First-principles data

H abstraction from the dmbd ligand, Ru(dmbd)(CO)3* → Ru(CH3C(CH)C(CH2)CH3)(CO)3* + H*, on CO-covered Ru(0001) (3.8 nm⁻²), 1.59 nm² cell, dmbd: 2,3-dimethylbutadiene by harmonic transition-state theory on optB88-vdW//rev-vdW-DF2 (remark: the same calculation in rev-vdW-DF2 missed its lab check on clean surfaces' barriers; may be too fast, as any rise to the separated fragments isn't counted) => log10 of the reaction probability per collision from the gas (300 °C, if the layer doesn't block it) 0.0
bond cleavage in CH3CH2I* yielding C2H5* and I* on the (110) facet of Mo after preadsorption of 2.3 C5H4Et per nm², supercell area of 1.75 nm² by harmonic transition-state theory on rev-vdW-DF2 (remark: this method missed its lab check on clean surfaces' barriers; the barrier may be too high, as the path starts above the reactants' lowest state; the barrier may be too low, as DFT didn't follow the whole path; any barrier to entering the layer is left out) => log10 of the reaction probability per collision from the gas (300 °C, if the layer doesn't block it) -0.2